According to optB88-vdW, a (0001)-oriented film of Cu2 Ir1 Mg4 (thickness: approx. 14 Å, indexing: ordered cell, substitution: In for outermost Mg) has a work function φ of 4.6 eV.

At the GGA-PBEsol level, the Ag1 Cu2 (110) surface [I4/mmm] (5.7 Å thick) shows a work function φ of 4.7 eV.

At the HSE level, the Al3 Ir1 Nb2 (10-10) surface [P6_3/mmc] (13.4 Å thick) shows a work function φ of 3.9 eV.

At the r²SCAN level, a (010)-oriented film of Mg1 O4 Os1 (approximately 13 Å in thickness, {110}-oriented in the parent tetragonal frame, sulfur in place of the outermost oxygen) shows a work function φ of 5.6 eV.

At the r²SCAN level, the Co1 Cu2 Ni1 (11-20) surface [P-6m2] (7.4 Å thick) shows a work function φ of 4.4 eV.

At the GGA-PBEsol level, a (010)-oriented film of Al2 Cu2 Ni1 (approximately 7 Å in thickness, {001}-oriented in the parent tetragonal frame, indium in place of the outermost aluminum) shows a work function φ of 4.5 eV.

According to GGA-PBEsol, the C2 Hf4 N3 Nb1 (010) surface [Cm] (6.8 Å thick) has a work function φ of 2.7 eV.

According to BEEF-vdW, the (100) surface of MnFe2Ni [I4/mmm] (3.5 Å film) has a work function φ of 4.3 eV.